First-principles data

Crystal; System; Method; Remark; Result
α-cristobalite SiO₂ (101) with silanol number αOH = 4.9 nm⁻² (single silanols); "N atom (in C4H11N2, which has no bond to the surface; bonded to H and 2 C; donating an H bond to O; N-C 1.32 to 1.45 Å) of reacted N,N'-dimethylacetamidine (turned into C4H11N2 (with H from the slab, with no bond to the surface)), adsorbed at a surface density of 0.61 × 10¹⁴ per cm²"; HSE06 ΔSCF on r2SCAN+rVV10 geometries; "its lab check passed, but had no case like this; other products may be lower"; BE(N 1s) relative to E_vac of the surface prior to adsorption (single-line experimental calibration) 406.38 eV
β-Si3N4(0001) with 6.0 NH2 and 6.0 NH per nm²; "surface N atom (bonded to 2 Si, and to Hf of the adsorbate; 1.5 Å below the adsorbate-free surface's top heavy atom) beside the adsorbed product of the step N-HfCl2(NH2)* + NH3 → N-HfCl(NH2)2* + HCl (earlier: HfCl4 binds at N-H and loses Cl as HCl, then NH3 replaces the grafted group's Cl with NH2, releasing HCl), coverage 0.67 per nm²"; PBEsol ΔSCF on r2SCAN+rVV10 geometries; "its lab check passed, but had no case like this; the product may have lower forms"; "BE(N 1s) relative to E_vac of the surface prior to adsorption (single-line experimental calibration) 399.81 eV; ΔBE(N 1s) vs. the substrate peak -0.75 eV"
Ru(0001), with a full layer of H in fcc hollows; N atom (bonded to 2 H and N) of intact adsorbed N2H4, coverage 0.99 per nm²; RPBE ΔSCF on r2SCAN+rVV10 geometries; -; N 1s BE (vs. EF, one-point calibration to experiment) 399.78 eV
bare TiN(100) surface; "surface N atom (bonded to 5 Ti, and to Si of the adsorbate; level with the adsorbate-free surface's top heavy atom; one of 2 alike) beside reacted trisilylamine (rearranged), adsorbed at a surface density of 0.86 × 10¹⁴ per cm²"; r2SCAN ΔSCF on r2SCAN+rVV10 geometries; "its lab check passed, but had no case like this; other products may be lower"; "N 1s BE (vs. EF, one-point calibration to experiment) 397.11 eV; ΔBE(N 1s) vs. the substrate peak -0.11 eV; initial-state part of BE(N 1s) − BE(substrate N 1s) -0.24 eV; final-state term of ΔEB(N 1s) relative to the substrate peak 0.13 eV"
bare AlN(101̄0) surface; "surface N atom (bonded to 3 Al, and to In of the adsorbate; level with the adsorbate-free surface's top heavy atom; one of 2 alike) beside reacted InMe3 (split into CH3In (on N) and 2 × CH3 (on Al)), adsorbed at a surface density of 1.08 × 10¹⁴ per cm²"; HSE06 ΔSCF on r2SCAN+rVV10 geometries; "its lab check passed, but had no case like this; other products may be lower"; "BE(N 1s) relative to E_vac of the surface prior to adsorption (single-line experimental calibration) 400.94 eV; ΔBE(N 1s) vs. the substrate peak -0.19 eV"
clean m-HfO₂(1̄11); "N atom (in C4H12NSi; bonded to H, C and Si, and to Hf of the surface) of reacted SiH2(NHtBu)2 (split into C4H12NSi (on Hf and O) and C4H10N (on Hf)), adsorbed at a surface density of 0.76 × 10¹⁴ per cm²"; r2SCAN ΔSCF on r2SCAN+rVV10 geometries; "its lab check passed, but had no case like this; other products may be lower"; BE(N 1s) relative to E_vac of the surface prior to adsorption (single-line experimental calibration) 404.58 eV